{"formula": "dissociation of adsorbed SiH3CH3 into adsorbed CH3 and SiH3 on the Si-terminated (111) surface of C54 TiSi2 carrying 5.9 I atoms per nm²", "case": "in-plane cell area 1.36 nm²", "xc": "optB88-vdW//rev-vdW-DF2", "remark": "the same calculation in rev-vdW-DF2 missed its lab check on clean surfaces' barriers; the surface itself rearranges; the layer has a lower arrangement that the search missed; DFT didn't follow the whole path", "reverse activation barrier from the separately adsorbed products [eV]": 1.53}
{"formula": "aniline adsorbed on Ge(100)-(2×1), with one SH and one H on each dimer, and every SH on the same side of the row", "case": "adsorbed as the whole molecule, 0.78 per square nanometre", "xc": "ωB97M-V//r2SCAN+rVV10", "remark": "not checked against measurements", "energy of adsorption, negative when adsorption is favorable [eV]": -0.70}
{"formula": "tetragonal Nb4N3", "sg": "I4/mmm", "case": "In at the N position (In(N)), most favorable crystallographically distinct site, rich conditions limited only by the pure elements or spontaneous vacancies, no other intermetallics or compounds included", "xc": "optB86b-vdW on r2SCAN geometries", "remark": "not checked against measurements", "In impurity formation energy in the Nb-rich limit, referenced to bulk In [eV]": 7.27, "In impurity formation energy in the N-rich limit, referenced to bulk In [eV]": 9.95}
{"formula": "amorphous indium gallium zinc oxide (In:Ga:Zn = 1:4:1 in atomic ratio) with interstitial hydrogen", "case": "174-atom supercell, sample 7", "xc": "DD-PBE0 + transition-state theory with r2SCAN prefactors", "remark": "a learned potential made the glass; the activation energy is too high, to judge by measurements", "log10 D0 (cm²/s), q = +1, 100–400 °C": -2.0}
{"formula": "bare Cu(100) surface", "case": "C atom (bonded to O and 2 C, and to Cu of the surface; one of 2 alike) of intact adsorbed acetylacetone (enol), surface concentration Γ = 0.99 nm⁻²", "xc": "r2SCAN ΔSCF on r2SCAN+rVV10 geometries", "remark": "not checked against measurements", "core-level C 1s binding-energy shift (relative to C bonded to O and 2 C in gaseous Hacac, C-O 1.25 Å, C-C 1.43 to 1.50 Å, after adding the adsorbate-free surface's work function) [eV]": -3.28, "initial-state part of the C 1s shift (relative to C bonded to O and 2 C in gaseous Hacac, C-O 1.25 Å, C-C 1.43 to 1.50 Å, after adding the adsorbate-free surface's work function) [eV]": 0.50, "final-state (screening) part of the C 1s shift (relative to C bonded to O and 2 C in gaseous Hacac, C-O 1.25 Å, C-C 1.43 to 1.50 Å, after adding the adsorbate-free surface's work function) [eV]": -3.78}
{"formula": "wurtzite-phase Al0.86B0.14N(0001) film with top and bottom MoSi2(110) electrodes shorted together", "case": "8 cation planes thick, ordered alloy with zigzag chains of the rarer cation, tetragonal MoSi2 strained to fit the film, abrupt single-domain model", "xc": "r2SCAN+rVV10", "remark": "this method missed its lab check; an electrode reconstructed; includes any change in the interface's bonding", "change in electron Schottky barrier height on polarization reversal (P away from minus toward the electrode) [eV]": 0.38, "λ_eff of the electrode/film interface [angstrom]": 0.012}
{"formula": "monoclinic ZrO2", "sg": "P21/c", "case": "Au at the Zr position (Au(Zr)), M_tot = 1 μ_B at q = 0, M_tot = 0 μ_B at q = -1", "xc": "HISS", "remark": "one charge is never the lowest (negative U); the host also self-traps holes; such barriers missed their lab check, and real ones can be far lower", "hole capture barrier from Marcus theory (initial charge state -1) [eV]": 0.00}
{"formula": "trigonal V2N", "sg": "P-31m", "case": "Be in solid solution, chemical potentials bounded by the elemental phases or spontaneous vacancy formation, competing compounds not considered", "xc": "PBEsol on r2SCAN geometries", "remark": "the same calculation in r2SCAN missed its lab check; this route is in doubt", "equilibrium Ea for V-vacancy-assisted diffusion from the ground-state site, V-rich [eV]": 5.42, "equilibrium Ea for V-vacancy-assisted diffusion from the ground-state site, N-rich [eV]": 3.52}
{"formula": "C-type Y2O3", "case": "defect pair of F at the O position and the H interstitial (F(O)–H(i)), charge -1, spin 1/2, about C1 symmetry, nucleus: F with 4 Y at 2.35 to 2.46 Å and 1 H at 2.48 Å, part of the defect, 2.35 Å from the atom with the most spin", "xc": "r2SCAN on HSE06 geometries", "Voronoi atomic spin population ρ [electrons]": 0.004}
{"formula": "Si-I", "case": "defect pair of substitutional B and substitutional Pt (B(Si)–Pt(Si)), energetically preferred configuration in each charge state", "xc": "HSE", "P_min (q = +1, EF at VBM), lowest principal value of the elastic dipole tensor Pij (P > 0 for expansion) [eV]": -12.0, "intermediate principal value of the elastic dipole tensor (positive = expansive) for charge state +1, Fermi level at the VBM [eV]": -12.0, "largest principal elastic dipole component, q = +1, Fermi level referenced to and set at the VBM (positive sign for lattice dilation) [eV]": -11.4}
{"formula": "reaction AlCpCl2* → AlCpCl* + Cl* on Al-terminated Ni2Al3(10-11)", "xc": "RPBE//rev-vdW-DF2", "barrier height from the adsorbed reactant to the transition state [eV]": 0.67, "transition-state energy relative to the gas-phase reactant [eV]": -0.79}
{"formula": "zinc-blende AlAs", "sg": "F-43m", "case": "defect pair of O at the As position and an Al-site vacancy (O(As)–V(Al)), charge -2, atom: As with 3 Al at 2.40 to 2.41 Å, 2.2 Å from the defect", "xc": "r2SCAN ΔSCF", "remark": "such values missed their lab check; one k-point can split like atoms by about 0.3 eV", "As 3d BE shift vs. pristine crystal [eV]": -1.49, "As 3d initial-state CLS vs. defect-free bulk [eV]": -1.43, "final-state term of the As 3d CLS (referenced to the defect-free bulk) [eV]": -0.06}
{"formula": "amorphous ternary oxide containing gallium and zinc in a mole ratio of 1 to 1", "case": "O atom (bonded to 1 Ga and 2 Zn; 3.33 Å from the defect) at an O vacancy holding one H (charge +1; as H on metal; the missing O was bonded to 1 Ga and 3 Zn; nearest metals Zn at 1.9 Å, Zn at 1.9 Å, Ga at 2.0 Å, Zn at 2.4 Å and Zn at 3.7 Å)", "xc": "HSE06 on r2SCAN geometries", "remark": "such values missed their lab check; a learned potential made the glass", "NQCC C_Q for ¹⁷O [MHz]": 5.51}
{"formula": "amorphous-phase Ga2O3", "case": "Ga atom (bonded to 5 O at 1.89 to 1.96 Å), quenched structure 8, no defects", "xc": "HSE06 on r2SCAN geometries", "remark": "such values missed their lab check; a learned potential made the glass", "quadrupole interaction constant C_Q of the ⁷¹Ga nucleus [MHz]": -18.2}
{"formula": "chlorinated (110) face of rutile-phase TiO2 carrying 2.6 terminally bound and 2.6 bridge-bonded chlorine atoms per nm²", "case": "etch step *TiCl2 + *O + HF(g) + HF(g) → *TiCl2-F + *O-H + HF(g), where F is shared with Ti (HF splitting its H-F bond over TiCl2 and O, with a second HF as the proton's relay), initial bonds (Å) of one Ti at the site: O 1.83, O 1.84, O 1.96, O 2.01, Cl 2.47, Cl 2.50, cell area (nm²): 1.15", "xc": "rev-vdW-DF2//r2SCAN+rVV10", "remark": "not checked against measurements; includes the strain of a crowded layer; other bonds change too; sensitive to the slab's thickness; the product isn't quite the equation's", "ΔE (separated reactants → separated products) [eV]": -0.45, "reaction energy from the separated reactants to the adsorbed products, before desorption [eV]": -1.34, "ΔE_des of the gaseous product [eV]": 0.89}
{"formula": "gas-phase reaction of Rh(C2H4)(acac) with GeH4 to give RhH(C2H4)(GeH3)(acac)", "case": "acac: acetylacetonate", "xc": "PW6B95-D3(BJ)//ωB97X-D3(BJ)", "remark": "the same calculation in ωB97M-V missed its lab check on transition metals' reaction enthalpies; the bond is only partly broken in the product", "enthalpy change of the reaction at 298 K [kJ mol⁻¹]": -135.5}
{"formula": "(101) surface of α-cristobalite SiO2 with 4.9 Q³ silanols/nm²", "case": "band of the bend of OH bonded to Si (mixed with the Si-O stretch of OH bonded to Si; motion of the slab's own bonds; the lower in wavenumber of 2 such; 2 modes per cell) at the reacting site after the step Hf-O-H* + HfCl4 → Hf-O-HfCl3* + HCl (earlier: HfCl4 binds at O-H and loses Cl as HCl, then H2O replaces the grafted group's Cl with OH, releasing HCl (three times)), in-plane cell area of 1.6 nm²", "xc": "GGA-PBEsol", "remark": "such values missed their lab check in r2SCAN+rVV10; the product may have lower forms", "harmonic vibrational frequency (intensity-weighted average) [cm^-1]": 860}
{"formula": "HfZrO4", "sg": "Pc", "case": "defect pair of F at the O position and the H interstitial (F(O)–H(i)), O position, neighbour shell 1 Hf + 2 Zr averaging 2.11 Å, spin moment 1 μB at q = -1, 0 μB at q = -2", "xc": "HSE", "remark": "one charge is never the lowest (negative U); the host also self-traps holes; such energies were too low in their lab check", "vertical emission energy for radiative capture of a hole by the defect in charge state -2 [eV]": 3.67}
{"formula": "β-Si3N4(0001) (NH2: 6.0 nm⁻², NH: 6.0 nm⁻²)", "case": "etch step (*N)2(*NH)SiBr + HF(g) + H2O(g) → (*N)2(*NH)SiF + HBr(g) + H2O(g) (HF replacing Br, with H2O as the proton's relay), simulation cell of 1.50 nm²", "xc": "RPBE//r2SCAN+rVV10", "remark": "not checked against measurements; a proton is already shared or passed in the adsorbed state", "energy change on co-adsorbing the two unreacted molecules (negative means bound) [eV]": -0.75}
{"formula": "clean amorphous Al2O3 surface", "case": "Al atom (bonded to 3 C, and to O of the surface) of intact adsorbed AlMe3, surface concentration Γ = 0.90 nm⁻²", "xc": "PBEsol ΔSCF on r2SCAN+rVV10 geometries", "remark": "not checked against measurements; one small patch, and a learned potential made the glass; at best metastable, as a reacted form is lower", "ΔBE(Al 2p3/2) vs. Al bonded to 3 C in AlMe3(g) [eV]": -0.43}
{"formula": "reaction MoCp2Cl2* + BH2* → MoCp2Cl* + BH2Cl* on Mo(110)", "xc": "RPBE//rev-vdW-DF2", "remark": "further bonds break past the saddle", "Ea relative to separately adsorbed reactants [eV]": 1.05}
{"formula": "amorphous-phase In2O3", "case": "In atom (bonded to 6 O; 3.28 Å from the defect) at an O vacancy holding two H (charge +2; as one H on metal and a hydroxyl; the missing O was bonded to 4 In; nearest metals In at 2.1 Å, In at 2.1 Å, In at 2.4 Å, In at 2.6 Å and In at 3.5 Å)", "xc": "r²SCAN", "remark": "such values missed their lab check, which had only other elements; a learned potential made the glass", "¹¹⁵In quadrupolar coupling constant C_Q [MHz]": -139, "asymmetry parameter of the nuclear quadrupole interaction": 0.68}
{"formula": "the aqueous reaction HF + Si(OH)3(CH2SiF3) → Si(OH)3(CH3) + SiF4", "case": "undissociated molecules at 1 mol/L in pure water, no explicit solvent", "xc": "DLPNO-CCSD(T)/CBS//B3LYP-D4 plus ωB97M-V/SMD solvation", "remark": "checked against only a few measurements; the continuum hydrates HF too weakly", "ΔG of reaction (25 °C) [kJ mol⁻¹]": -101.4}
{"formula": "hexagonal VN", "sg": "P-6m2", "case": "Na diffusion via vacancies, substitutional on the V site, paired with a V vacancy, chemical potentials limited by the elemental phases or spontaneous vacancy formation, competing compounds neglected", "xc": "PBEsol on r2SCAN geometries", "remark": "the same calculation in r2SCAN missed its lab check; a structure wasn't relaxed in its final electronic state; diffusion in real samples may be far faster", "V-rich activation energy for diffusion via equilibrium vacancies [eV]": 6.96, "N-rich activation energy for diffusion via equilibrium vacancies [eV]": 4.20}
{"formula": "wurtzite GaN", "case": "defect pair of Ca at the Ga position and Cd at the Ga position (Ca(Ga)–Cd(Ga)), spin state with total moment 1 μB for defect charge -1 and 0 μB for defect charge -2, metastable form of the defect at charge -2", "xc": "r²SCAN", "remark": "the pair isn't bound at some charges; such values missed their lab check", "reorganisation energy λ for q = -1, starting at the q = -2 equilibrium geometry [eV]": 0.34, "mean number of phonons emitted (Huang–Rhys factor) on relaxing in charge state -1 from the charge -2 geometry": 9.3, "effective phonon energy at charge -1, -1/-2 configuration coordinate [meV]": 26, "reorganisation energy λ for q = -2, starting at the q = -1 equilibrium geometry [eV]": 0.42, "mean number of phonons emitted (Huang–Rhys factor) on relaxing in charge state -2 from the charge -1 geometry": 11, "effective phonon energy at charge -2, -1/-2 configuration coordinate [meV]": 28}
{"formula": "θ-TaN", "sg": "P-6m2", "case": "Co migration by the vacancy mechanism, path: the lowest for long-range travel within one plane, on Ta's site, paired with a vacancy of Ta", "xc": "r²SCAN", "remark": "a rival form or path lies close; not checked against measurements", "lowest eigenvalue of the saddle-point elastic dipole tensor relative to the orientation-averaged ground state (positive for lattice expansion) [eV]": 2.1, "second-largest eigenvalue of the migration dipole tensor P_sad − ⟨Pgs⟩, ground state averaged over its orientations, positive sign for dilation [eV]": 4.5, "largest principal value of the saddle-point elastic dipole tensor relative to the orientationally averaged ground-state dipole tensor (positive for lattice expansion) [eV]": 18.2}
{"formula": "HF adsorbed on Si-terminated HfSi(210) (axes b < c < a)", "xc": "optB88-vdW//rev-vdW-DF2", "remark": "the same calculation in rev-vdW-DF2 missed its lab check on binding energies", "adsorption Gibbs free energy ΔG_ads(T, p) at T = 200 °C and p = 10 Pa, harmonic approximation [eV]": 0.37, "adsorption Gibbs free energy ΔG_ads(T, p) at T = 300 °C and p = 10 Pa, harmonic approximation [eV]": 0.58, "adsorption Gibbs free energy ΔG_ads(T, p) at T = 400 °C and p = 10 Pa, harmonic approximation [eV]": 0.79}
{"formula": "amorphous ternary oxide containing indium and gallium in a mole ratio of 2 to 1", "case": "In atom (bonded to 6 O; 2.63 Å from the defect) at interstitial H (charge -1; as a hydroxyl; nearest metals In at 2.4 Å, Ga at 2.4 Å, In at 2.6 Å, In at 2.6 Å and In at 3.1 Å)", "xc": "HSE06 on r2SCAN geometries", "remark": "such values missed their lab check, which had only other elements; a learned potential made the glass; metals trap two of the electrons, and in HSE06 such forms are almost never as stable as charge +1; includes a lasting rearrangement of the glass", "¹¹⁵In quadrupolar coupling constant C_Q [MHz]": -53}
{"formula": "an O vacancy near the interface of nitrided SiO2 on 4H-SiC(11-20)", "case": "2.6 Å into the amorphous SiO2 from interface 1, at a site bonded to 2 Si", "xc": "HISS", "remark": "one site in one model; its rebonding leaves an atom further out short of a bond; not converged with the cell's size; a charge may be bound only by the small cell; the same calculation in HSE06 missed its lab check", "U_eff = E(q+1) + E(q−1) − 2E(q) at q = +1 [eV]": -2.26}
{"formula": "monoclinic HfO2", "case": "defect pair of S at the O position and an O-site vacancy (S(O)–V(O)), charge -2, on the O site with 3 Hf at 2.04 to 2.14 Å, atom: O with 4 Hf at 2.02 to 2.37 Å and 1 S at 2.54 Å, 2.5 Å from the defect", "xc": "HSE06 ΔSCF on r2SCAN geometries", "remark": "such values missed their lab check", "O 1s BE shift referenced to the same crystallographic site in the pristine host [eV]": -0.79, "O 1s core-level binding energy shift relative to the average over O sites in the perfect crystal [eV]": -0.53}
{"formula": "extra tantalum atom in CH2-bridged organosilicate glass (SiCOH) with a CH2 bridge fraction of 0.25", "case": "Fermi energy at midgap", "xc": "PBEsol on r2SCAN geometries", "remark": "not checked against measurements; the glass is a bond-switching model; no lower charge was tried", "ground-state charge state [e]": 1}
{"formula": "reaction NiCp(NO)* → Ni(Cp)* + NO* on Al/Ni-terminated NiAl(110) precovered with 22.4 Ni per nm²", "case": "in-plane cell area 0.94 nm²", "xc": "optB88-vdW//rev-vdW-DF2", "remark": "the same calculation in rev-vdW-DF2 missed its lab check on clean surfaces' barriers; the surface itself rearranges; the layer rearranges into a higher form than its reference, and a lower one may exist; it binds differently on the clean surface", "ETS(covered) − ETS(clean), both relative to the gas phase [eV]": -1.65}